According to HSE06@PBE, the rutile HfO2 (001) surface in No. 136 (6.4 Å thin film) has an ionization potential of 7.70 eV. According to LDA, a (0001)-oriented slab of NbLiO3 (about 9 Å thick, with sodium in place of the outermost lithium) has an ionization potential of 5.17 eV. At the PBE level, the Mg2CaSb2 (10-11) surface in No. 164 (17.7 Å thin film) shows an ionization potential of 4.97 eV. According to HSE06@PBE, the B2 KCl (110) surface in No. 221 (8.1 Å thin film) has an ionization potential of 6.54 eV. In the lab, KCl (Fm-3m) shows an ionisation energy of 8.72 eV (photoelectric threshold).